{"compound": "AlSiNSeF2", "space_group": "Pm", "method": "r2SCAN+rVV10", "ΔEf [eV/atom]": -2.22}
{"compound": "Cu3VS3", "space_group": "P-1", "method": "r2SCAN+rVV10", "ΔEf [eV/atom]": -0.52}
{"compound": "AlNbO3", "space_group": "P63/mmc", "method": "r²SCAN", "ΔEf [eV/atom]": -2.84}
{"compound": "Rb2PbLa6SnTe6", "space_group": "Fm-3m", "method": "r2SCAN+rVV10", "ΔEf [eV/atom]": -1.50}
{"compound": "Ca3YTe4", "space_group": "C2/m", "method": "r²SCAN", "ΔEf [eV/atom]": -1.81}
{"compound": "BaGe2As2", "space_group": "P42mc", "method": "r²SCAN", "ΔEf [eV/atom]": -0.62}
{"compound": "ScGaSb2", "space_group": "Pmn21", "method": "r2SCAN+rVV10", "ΔEf [eV/atom]": -0.52}
{"compound": "NiPd2F6", "space_group": "Pnnm", "method": "r2SCAN+U", "ΔEf [eV/atom]": -1.70}